Computed values

Crystal & System & Functional & Remark & net GPC (Ru, 200 °C) [atoms/nm²] \\
\hline
thermal ALD Ru on Ru(10$\bar{1}$1) (precursor Ru(C$_{6}$H$_{6}$)(CHD), reactant N$_{2}$H$_{4}$) & doses: 10 Pa for 2 s then 100 Pa for 10 s, with 5 s purges, chd: 1,3-cyclohexadiene & a mean-field microkinetic model on rev-vdW-DF2 (worse than guessing on published processes) & this model missed its lab check; the model has no sink for the precursor's carbon, so any that stays limits growth; no growth of Ru, with solid C favoured; that may be false, as this functional puts deposition too far uphill; a gap in growth may be false, as a full layer can jam in the model & 0.00 \\